First-principles data

## Cu(P(CH₃)₃) fragment adsorbed on the (111) surface of copper
rev-vdW-DF2 results
shortest Cu(adsorbate)–Cu(surface) bond length: 2.40 Å
Cu–P bond distance in the adsorbate: 2.20 Å
C–P bond distance in the adsorbate: 1.83 Å

## Cu(cyclo[CCH2CH2CHCHCH2CH2CH]) adsorbed on Al-terminated θ-CuAl2(001)
rev-vdW-DF2 results
remark: the surface itself rearranges
shortest Cu(adsorbate)–Cu(surface) bond length: 2.35 Å
shortest Cu–Al bond length between adsorbate and surface: 2.53 Å
shortest C–Al bond length between adsorbate and surface: 2.02 Å
d_max(C-C) within the adsorbate: 1.57 Å
maximum Cu-C bond length within the adsorbate: 2.13 Å